{"formula": "cubic SnO2", "sg": "Pa-3, cubic", "case": "beryllium at the tin position, 1/16 substitution", "xc": "r2SCAN meta-GGA", "unit-cell edge length a [Å]": 5.094, "average bond length at the dopant site (6 nearest neighbors) [Å]": 2.164, "atomic volume change ΔΩ/Ω_0 [%]": -0.411}
{"formula": "Ga7AlN6P2", "sg": "Cm", "case": "neutral N vacancy (site 2 of 6), 32-atom cell, from the pure elements", "xc": "r2SCAN meta-GGA", "ΔE_f [eV]": 4.37}
{"formula": "Al3Pd2PtZr3", "sg": "P31m, trigonal", "case": "gold at the palladium position, 1/6 substitution", "xc": "r2SCAN meta-GGA", "energy of substitution [eV]": 0.07}
{"formula": "Cd4HgO5", "sg": "C2/m", "case": "Cl substituting for O (next to 6 Cd), 1 in 15", "xc": "DFT-LDA", "mean density of states in a window of roughly ±0.4 eV centred on E_F [states/eV per atom]": 0.046}